Crystal  Case  Method  Remark  Result
wurtzite AlN:Sc with 50% cation substitution and Sc columns running along the c axis  σ = 0, Al₂₄Sc₂₄N₄₈ supercell, monodomain  r2SCAN+rVV10  -  elastic stiffness constant C11 289 GPa; elastic stiffness constant C12 164 GPa; elastic stiffness constant C13 140 GPa; elastic stiffness constant C33 136 GPa; elastic stiffness constant C44 111 GPa
Pca2₁ HfO₂  (001) thin film under +3% epitaxial strain, equal biaxial, single-domain, Cartesian 1 along the longest lattice vector, 3 along +P with fluorite as the zero of polarization  DFT (PBEsol)  not checked against measurements  elastic stiffness constant C11 166 GPa; elastic stiffness constant C22 349 GPa; elastic stiffness constant C33 334 GPa; elastic stiffness constant C23 98 GPa; elastic stiffness constant C13 45 GPa; elastic stiffness constant C12 34 GPa